DFT results

Task: estimate the PBEsol result for Cl substituting for Se in a sheet of GeSb$_2$SeTe$_3$ (1-in-4 replacement) (remark: doubtful).
Answer: work function Φ 4.96 eV

Q: What does PBE give for a neutral O vacancy (5-fold site) in BaSrTi2O6 (I4mm) (30-atom cell) (remark: doubtful)?
A: The total spin moment m$_s$ of the cell is 0.221 μ_B and the highest spin moment of any atom is 0.109 μ_B.

Q: What does PBEsol give for a (010)-oriented Ba$_2$LaNbO$_6$ surface (C2/m, monoclinic) (12.3 Å slab) (remark: doubtful: it includes the strain energy of another functional's geometry)?
A: The surface energy γ is 1.07 J/m2.

Task: estimate the r2SCAN result for a neutral Co vacancy in RhCoAl$_2$ (P4/mmm, tetragonal) (supercell of 32 atoms).
Answer: mean outward displacement of first-shell atoms from the defect site -0.046 Å and maximum displacement of a host atom from its unrelaxed position 0.048 Å